interstitial H near the interface of orthorhombic HfO2(100) on amorphous Al2O3, 3.5 Å into the amorphous Al2O3 from interface 1, bonded to 1 O at charge +1, bonded to 2 Al at charge -1
functional: HSE06 hybrid DFT
remark: one site in one model; this method missed its lab check
Fermi contact coupling of 1H at the atom carrying the most spin, charge state 0: 1073.5 MHz

H interstitial near the a-Al2O3/β-Ga2O3(-201) interface, 0.2 Å into the β-Ga2O3 from interface 1, bonded to 1 O at charge +1, bonded to 3 Al at charge -1
functional: HSE06 hybrid DFT
remark: one site in one model; this method missed its lab check
Fermi contact coupling of 1H at the atom carrying the most spin, charge state 0: 847.5 MHz

Si on Ga's site with added H near the interface of pseudomorphic Al0.25Ga0.75N on GaN(0001), d = 3.6 Å into GaN, interface 1: Ga-polar GaN(0001)/Al0.25Ga0.75N
functional: HSE06 hybrid DFT
remark: one site in one model; the passivant doesn't stay bonded at the defect; this method missed its lab check
Fermi contact coupling of 1H at the atom carrying the most spin, charge state +1: 1179.1 MHz